Computed values

alpha-manganese monotelluride (P6_3/mmc, No. 194) by DFT-PBE -> density 6.45 g/cm³, energy above competing phases 35 meV/atom, cohesive energy 3.28 eV/atom, states at Fermi level 0.07 per eV per atom; vs measured: density = 6 g/cm³ (hexagonal, 298 K), cohesive energy = 585 kJ/mol (heats of formation)